the hexagonal GaAl5(11-20) surface (P-6m2, hexagonal) (film thickness 7.1 Å) was studied in HSE06 (remark: doubtful: it includes the strain energy of another functional's geometry), where its surface energy equals 0.9 J/m2. Ga substituting for Co in Co2Cu5 (R-3m) (25% Ga) was studied in v2-sregTM, where its density of states within about 0.4 eV of the Fermi level equals 0.483 states/eV per atom, its spin polarisation near the Fermi level equals -35.99 %, its net spin moment of the cell equals 4.851 μB and its largest spin moment on one atom equals 1.741 μB. A B-for-Al substitution (B_Al) in orthorhombic ScIn2Al2N5 (Imm2, orthorhombic) (substituted fraction x = 1/10) was studied in r2SCAN, where its substitution energy equals 2.9 eV. Within HISS, the orthorhombic K2TlPO4(100) surface (Imm2, orthorhombic) (film thickness 14.2 Å) is found to have a theoretical band gap of 4.2 eV. Within PBEsol+D3, tetragonal Cs2MgI4 (I4/mmm, tetragonal) is found to have a hole mass (harmonic mean over directions) of 1.220 m_e. Within r2SCAN, neutral antisite S on the Ge sublattice (S_Ge) in monoclinic Sc6Ge2PS3 (C2/m, monoclinic) (vs. pure elements, 36 atoms/cell) (remark: doubtful) is found to have a formation energy of -2.6 eV. cubic TiNb (Pm-3m, cubic) was studied in LDA (remark: doubtful: it includes the strain energy of another functional's geometry), where its formation energy equals 0.1 eV/atom. Within r2SCAN, a Ca-for-Y substitution (Ca_Y) in tetragonal LaYPd6 (P4/mmm, tetragonal) (substituted fraction x = 1/4) is found to have a density of states within about 0.4 eV of the Fermi level of 0.444 states/eV per atom. Within LDA, the tetragonal HfGaAl(001) surface (P4/nmm, tetragonal) (film thickness 20.9 Å) is found to have a theoretical band gap of 0.0 eV. A Re-for-Ta substitution (Re_Ta) in rhombohedral Li7TaO6 (R3, rhombohedral) (substituted fraction x = 1/4) was studied in LDA, where its theoretical widest gap near the Fermi level equals 2.510 eV and its theoretical gap between filled and empty levels equals 0.000 eV. Neutral antisite Zn on the Ta sublattice (Zn_Ta) in tetragonal Ta2MoZn (P4/mmm, tetragonal) (32-atom host supercell) was studied in HSE06, where its density of states within about 0.4 eV of the Fermi level equals 0.450 states/eV per atom. The (10-10) surface of TiCu3Al2 (P63/mmc) (7.1 Å film) was studied in HSE06 (remark: doubtful: it includes the strain energy of another functional's geometry), where its surface energy equals 1.9 J/m2. Within PBEsol, Ti5RhPd4 (P4/mmm) is found to have an elastic constant C33 of 271.1 GPa, an elastic constant C44 of 82.73 GPa, a Poisson's ratio (Hill average) of 0.351, a longitudinal speed of sound in a polycrystal of 5.509 km/s, a transverse speed of sound in a polycrystal of 2.640 km/s and an elastic Debye temperature of 359.4 K. Within LDA, the tetragonal RhPdZnGa(110) surface (P4mm, tetragonal) (film thickness 12.9 Å) is found to have a work function of 5.1 eV. the trigonal AlGeO3(11-20) surface (P-31m, trigonal) (film thickness 9.7 Å) was studied in r2SCAN, where its ionization energy equals 7.8 eV. tetragonal YAu2Ga2 (P4/nmm, tetragonal) was studied in HSE06, where its density of states within about 0.2 eV of the Fermi level equals 0.387 states/eV per atom. A (10-10) slab of MnNi5 (approximately 7 Å in thickness, {11-20}-oriented with respect to the parent hexagonal axes) was studied in HSE06, where its theoretical band gap equals 0.0 eV. Within WC, tetragonal MoFe2Pt3 (P4/mmm, tetragonal) is found to have a density of states within about 0.2 eV of the Fermi level of 0.646 states/eV per atom, a spin polarisation near the Fermi level of -21.85 % and a largest spin moment on one atom of 3.046 μB. Within PBEsol, a neutral vacancy on the Zr sublattice (V_Zr) in monoclinic Zr2Ti6Si7Ge (Cm, monoclinic) (vs. pure elements, 32 atoms/cell) is found to have a formation energy of 3.8 eV. the hexagonal MgRh2(10-10) surface (P63/mmc, hexagonal) (film thickness 4.4 Å) was studied in HSE12, where its work function equals 4.1 eV. Br substituting for S (site 1 of 5) in Cs2Ba3Cu2Sb2S10 (P-1) (1 in 20) was studied in SevenNet-0 (machine-learned potential), where its substitution energy equals -0.5 eV. A neutral vacancy on the Se sublattice (V_Se) (site 1 of 4) in trigonal Hf3Se4Te2 (P3m1, trigonal) (vs. pure elements, 36 atoms/cell) was studied in r2SCAN+D3(BJ), where its formation energy equals 4.5 eV. Within MACE-MPA-0 (machine-learned potential), the (110) surface of CoPt5Cu4 (P4/mmm) (7.7 Å film) is found to have a surface energy of 1.8 J/m2. TiWCo5RuAl4 (Pmmm) was studied in PBEsol, where its theoretical band gap equals 0.0 eV. Within TASK, Hf3TiS2Se6 (C2) is found to have a mean electron effective mass of 0.72 m_e. Al substituting for Ga (site 3 of 3) in Sr2Ga3 (C2/c) (1 in 18) was studied in HSE06, where its density of states within about 0.4 eV of the Fermi level equals 0.460 states/eV per atom. Within r2SCAN, CrNi3Mo4B4 (Aem2) is found to have a density of 8.622 g/cm³, a mean distance to the nearest neighbour of 2.145 Å, a lattice constant a of 8.946 Å, a lattice constant b of 7.520 Å, a lattice constant c of 7.501 Å and a mean distance from Cr to its 4 nearest neighbours of 2.212 Å. Within PET-OMat-S (machine-learned potential), monoclinic Sr6S5Se (C2/m, monoclinic) (remark: without LO-TO splitting) is found to have a highest zone-center phonon frequency of 228 cm-1. the perovskite NaCoF3(100) surface (film thickness 11.2 Å) was studied in HISS (remark: not the ground state), where its net magnetic moment equals 0.6 μB/atom. Within r2SCAN+SOC, a neutral As vacancy (site 1 of 2) in Y6As3TeS2 (C2/m) (36-atom cell, from the pure elements) (remark: doubtful: it includes the strain energy of another functional's geometry) is found to have a formation energy of 4.3 eV. Within LDA, orthorhombic vanadium diselenide (Cmce, orthorhombic) is found to have a density of states within about 0.4 eV of the Fermi level of 0.606 states/eV per atom, a spin polarisation near the Fermi level of -16.87 % and a largest spin moment on one atom of 0.800 μB. Within PBEsol, the (10-10) surface of MnHfF6 (R-3) (6.7 Å film) is found to have an electron affinity of 4.0 eV.